First-principles data

| Compound | Symmetry | Theory | Remark | Result |
|---|---|---|---|---|
| TaNbFe2B2 | Amm2 | DFT-r2SCAN | - | atomic volume 11.5 Å^3/atom |
| Rb₃ZnF₆ | I4/m, #87 | DFT-HSE06 | - | calculated electronic band gap 1.05 eV |
| β-Hg2MoO4 | P21/c | DFT-HSE06 | - | calculated minimum direct band gap 2.73 eV; calculated electronic band gap Eg with SOC included 2.72 eV; calculated direct gap Eg,dir with spin-orbit coupling included 2.72 eV |
| KAlF4 | P21/m | DFT-r2SCAN | - | enthalpy of formation -3.65 eV per atom |
| CaLaMgZn | P4mm, #99 | DFT-r2SCAN | - | shortest Ca–Zn bond length 3.16 angstrom; shortest La–Zn bond length 3.23 angstrom; shortest Ca–Mg bond length 3.46 angstrom |
| YMg₃P₃ | P6₃/mmc, #194 | DFT-r2SCAN | - | hole effective mass mh* in the (001) plane 2.0 m0; c-axis hole effective mass 0.30 m0 |
| CsCr₂ThO₈ | P1̄, #2 | DFT-HSE06 | - | magnitude of the largest Cr magnetic moment within atomic spheres 0.75 μ_B |
| Ni₅B₂ | C2/c, #15 | DFT-r2SCAN | - | C46 11.0 GPa |
| NiAu2(CN)8·8H2O | P-1 | r²SCAN+rVV10 | - | spacing between the uppermost valence band and the next one of like spin 0.28 eV; ΔE to VB top of opposite spin 0.21 eV |
| Ba₂Sr₂Au₃ | I2₁3, #199 | DFT-r2SCAN | metallic, and in good metals electrons carry most of the heat | B/G 3.08; longitudinal acoustic velocity 2.38 km/s; transverse elastic wave velocity vt 1.13 km/s; average sound speed v_avg 1.27 km/s; θD 117 K; glass limit of κ_lat 0.24 W/(m K) |
| La2Rh2Au | Cmmm | DFT-r2SCAN | - | shortest Rh–Au bond length 2.72 angstrom; shortest La–Rh bond length 2.87 angstrom |
| ThNi2Ge2 | I4/mmm | DFT-r2SCAN | - | 6d-projected local density of states at the Fermi level per eV per thorium atom 0.51; 5f-projected local density of states at the Fermi level per eV per thorium atom 0.22; 3d-projected local density of states at the Fermi level per eV per nickel atom 0.55; 4s-projected local density of states at the Fermi level per eV per germanium atom 0.034; 4p-projected local density of states at the Fermi level per eV per germanium atom 0.23 |
| LiTlPtF6 | P-31c | DFT-r2SCAN | - | conduction-band effective mass parallel to the ab plane 6.8 m0; electron effective mass along the c axis 4.9 m0 |
| Fe2Ni3Pt3 | Pmmm | DFT-r2SCAN | - | average Bader charge of Fe 0.83 e; average Bader charge of Ni 0.16 e; average Bader charge of Pt -0.71 e |
| TiVNi₆ | P6̄m2, #187 | DFT-r2SCAN | - | ħω_p 2.52 eV; root mean square (RMS) electron velocity on the Fermi surface 2.35 ×10⁵ m/s; interconnect figure of merit ρλ 23.6 ×10⁻¹⁶ Ω m²; plasma frequency along the direction where it is lowest 2.50 eV; max. plasma freq. 2.56 eV; best-axis ρλ 18.8 ×10⁻¹⁶ Ω m² |
| C₂₆H₃₄N₂O₄S₄ | P1̄, #2 | r²SCAN+rVV10 | - | Vzz at the N nucleus -9.70 ×10²¹ V/m²; (Vxx − Vyy)/Vzz at the N site 0.04; N quadrupolar coupling constant CQ (absolute value) 4.79 MHz; maximum nitrogen nuclear quadrupole resonance (NQR) frequency 3.64 MHz |